chalcopyrite LiInSe₂ (I4̄2d) / r²SCAN+rVV10 / 1D u_rms(Li) at 298 K 0.157 Å / 1D u_rms(In) at 298 K 0.126 Å / 1D u_rms(Se) at 298 K 0.126 Å
cubic PbS(100)/tetragonal Ag₂BaGeS₄(001) heterointerface / r²SCAN+rVV10 with HSE06 band edges (remark: this method missed its lab check) / band offset CBM(PbS) − CBM(Ag₂BaGeS₄) -0.80 eV
K₂Mn₂O₃ (P2₁/c) / r²SCAN + spin-orbit coupling / μ_orb of Mn (spins ∥ b) 0.002 μB / manganese orbital moment m_orb for the [1 0 0.87] spin direction 0.002 μB
Tl₂RuBr₂Cl₄ (C2/m) / r²SCAN + spin-orbit coupling / magnetocrystalline anisotropy energy per unit volume 0.97 MJ/m³ / magnetocrystalline energy 1.5 meV per magnetic atom
Gd₂W₄O₁₅ (P2₁/c), at 300 K / r²SCAN / 4ph percentage of the scattering rate of heat-carrying modes 8 / percent of lattice heat conduction due to interband phonon tunneling 25
orthorhombic PdSe₂(001)/hexagonal Sc₂O₂S(0001) heterointerface / r²SCAN+rVV10 with HSE06 band edges / band offset CBM(PdSe₂) − CBM(Sc₂O₂S) -2.02 eV
Ti₂RuIr (P4/mmm), Mössbauer signal from 193Ir nuclei / r²SCAN / QS(Ir) 1.38 mm/s / principal EFG component V_zz at the Ir site 8.97 ×10²¹ V/m² / EFG asymmetry parameter η at the Ir site 0.00
KLiPO3F·H2O (P21/c), at 300 K / r²SCAN / intragranular κ_lat along the a axis (grain size 100 nm) 1.2 W/(m·K)
NbFe₄P₂ (P4₂/mnm) / r²SCAN + spin-orbit coupling / orbital magnetic moment of niobium with spins along c 0.010 μB / orbital magnetic moment of iron with spins along c 0.056 μB / Nb orbital moment for magnetization along the a axis -0.001 μB / Fe orbital moment for magnetization along the a axis 0.051 μB
a-S₅₉Sb₂₄Te₁₇ / r²SCAN / low-frequency dielectric constant 14.975
cubic CsPbF₃(100)/tetragonal PtS(101) heterointerface / r²SCAN+rVV10 with HSE06 band edges (remark: this method missed its lab check) / band offset CBM(CsPbF₃) − CBM(PtS) 0.59 eV
La₄N₂Se₃ (C2/c), point defect As_Se, site 8f at 0.12 0.13 0.54, in the growth that favours it most / r²SCAN+rVV10 with HSE06 band edges / midgap formation energy 1.06 eV
ZrAu (P4/nmm), Mössbauer signal from 197Au nuclei / r²SCAN / QS(Au) -1.83 mm/s / principal EFG component V_zz at the Au site -17.3 ×10²¹ V/m² / EFG asymmetry parameter η at the Au site 0.00
double perovskite Sr₂CaOsO₆ / r²SCAN shifted to the HSE06 gap / direct contribution to the absorption coefficient at 589 nm 16 per μm
Sr₂ScO₄ (I4/mmm) / HSE06 / calculated E_g 0.2 eV
ordered Mg₀.₂₅Cd₀.₇₅O (Pmmm), point defect Hᵢ / r²SCAN with HSE06 band edges / (0/+1) level relative to the valence band maximum 1.28 eV